Computed values

LaFeNiSi2 (I-4m2) by DFT (r2SCAN) -> average volume of lanthanum atoms by Bader partitioning 20.2 Å3, average volume of iron atoms by Bader partitioning 13.7 Å3, average volume of nickel atoms by Bader partitioning 14.4 Å3, average volume of silicon atoms by Bader partitioning 17.5 Å3
Ag<sub>3</sub>CuF<sub>8</sub> (silver copper fluoride) (R-3m, No. 166) by DFT (r2SCAN) -> elastic stiffness C11 131 GPa, elastic stiffness C12 82.2 GPa, elastic stiffness C13 69.8 GPa, elastic stiffness C33 189 GPa, elastic stiffness C44 19.8 GPa, elastic stiffness C14 6.9 GPa